rhombohedral ordered InP₀.₆As₀.₄ in R3m, #160 was studied in DFT-PBEsol (remark: doubtful: it includes the strain energy of another functional's geometry), where its enthalpy of formation equals -0.19 eV/atom.
tetragonal Cu₂HgS₄Sn in I-4, #82 was studied in DFT-r2SCAN, where its enthalpy of formation equals -0.40 eV/atom.
cubic perovskite O₃PbTi (started as Pmmm) was studied in TPSS (remark: doubtful: it includes the strain energy of another functional's geometry), where its enthalpy of formation equals -2.36 eV/atom. In experiments on O3PbTi (macedonite, P4mm), the formation enthalpy is -1198.7 kJ/mol (298.15 K).
Ba2TiMoO6 in Fm-3m was studied in DFT-PBE, where its enthalpy of formation equals -2.71 eV/atom.
Cu2CdO4 in Fd-3m was studied in DFT (LDA), where its enthalpy of formation equals -0.83 eV/atom.
Within PBE+D3(BJ), MoSSe in P3m1 is found to have an enthalpy of formation of -0.84 eV/atom.
rhombohedral AlB₄NP₄ in R3m, #160 was studied in SevenNet-0 (machine-learned potential), where its enthalpy of formation equals -0.54 eV/atom.
Within MS2, NbN in Fm-3m (remark: doubtful: it includes the strain energy of another functional's geometry) is found to have an enthalpy of formation of -1.07 eV/atom. When NbN (phase not stated) is measured, the formation enthalpy is -1.28 eV/atom (298 K).
cubic FeIrNi₂ in Fm-3m, #225 was studied in DFT-PBE (remark: doubtful), where its enthalpy of formation equals 0.26 eV/atom.
In4AlPAs4 in Cm was studied in DFT-r2SCAN, where its enthalpy of formation equals -0.43 eV/atom.
rhombohedral ordered MgS₀.₂₅Se₀.₇₅ in R3m, #160 was studied in RPBE, where its enthalpy of formation equals -1.29 eV/atom.
Within DFT-PBEsol, NiAs2O6 in P-31m is found to have an enthalpy of formation of -1.17 eV/atom.
Co3Pt2Si10 in C2/m was studied in DFT-r2SCAN, where its enthalpy of formation equals -0.43 eV/atom.
rhombohedral CMoNTi in R3m, #160 was studied in DFT-r2SCAN, where its enthalpy of formation equals -0.88 eV/atom.
Within DFT-r2SCAN, tetragonal Ba₂CuSe₆Te in I4/m, #87 is found to have an enthalpy of formation of -0.96 eV/atom.
tetragonal Au₅Ni₃ in P4mm, #99 was studied in PET-OMat-S (machine-learned potential), where its enthalpy of formation equals 0.05 eV/atom.
orthorhombic CdO₃SnZn in Pmm2, #25 was studied in DFT-PBE (remark: doubtful: it includes the strain energy of another functional's geometry), where its enthalpy of formation equals -1.08 eV/atom.
hexagonal NbTe₄V in P-6m2, #187 was studied in PBE+D3(BJ), where its enthalpy of formation equals -0.35 eV/atom.
rhombohedral CNTiW in R3m, #160 was studied in r2SCAN+rVV10 (remark: doubtful: it includes the strain energy of another functional's geometry), where its enthalpy of formation equals -0.84 eV/atom.
Within DFT (LDA), hexagonal NbSeTe in P6₃mc, #186 (remark: doubtful: it includes the strain energy of another functional's geometry) is found to have an enthalpy of formation of -0.67 eV/atom.
Within PET-OMat-S (machine-learned potential), In3Ga2P3As2 in R3m is found to have an enthalpy of formation of -0.26 eV/atom.
C14 Laves phase Ru₂Zr was studied in DFT-PBE (remark: doubtful: it includes the strain energy of another functional's geometry), where its enthalpy of formation equals -0.37 eV/atom.
trigonal AuCo₂In₂Ni in P3m1, #156 was studied in WC, where its enthalpy of formation equals 0.10 eV/atom.
hexagonal C₆Sn in P6/mmm, #191 was studied in PET-OMat-S (machine-learned potential) (remark: doubtful: it relaxed to a cell whose proportions differ from the given one's by over 8%), where its enthalpy of formation equals 0.21 eV/atom.
rhombohedral AgBrIK in R3m, #160 was studied in MACE-MPA-0 (machine-learned potential), where its enthalpy of formation equals -1.04 eV/atom.
Within DFT-PBE, Co5Pt3Ni2 in P4/mmm (remark: doubtful: it includes the strain energy of another functional's geometry) is found to have an enthalpy of formation of 0.01 eV/atom.
monoclinic GeO₇SiY₂ in Cm, #8 was studied in MACE-MPA-0 (machine-learned potential), where its enthalpy of formation equals -3.08 eV/atom.
Within revPBE, rhombohedral SbScSe₂Te in R3m, #160 (remark: doubtful: it includes the strain energy of another functional's geometry) is found to have an enthalpy of formation of -0.84 eV/atom.
Within DFT-PBEsol, orthorhombic ordered CsAuBr₂.₅I₀.₅ in Fmm2, #42 (remark: doubtful: it includes the strain energy of another functional's geometry) is found to have an enthalpy of formation of -0.99 eV/atom.
Within DFT (LDA), trigonal Al₃AsNP in P3m1, #156 is found to have an enthalpy of formation of -0.62 eV/atom.
orthorhombic NbSe₄W in Cmmm, #65 was studied in MACE-MPA-0 (machine-learned potential), where its enthalpy of formation equals -0.36 eV/atom.
Within AM05, monoclinic GeNi₂PtSi₂ in Pm, #6 (remark: doubtful: it includes the strain energy of another functional's geometry) is found to have an enthalpy of formation of -0.47 eV/atom.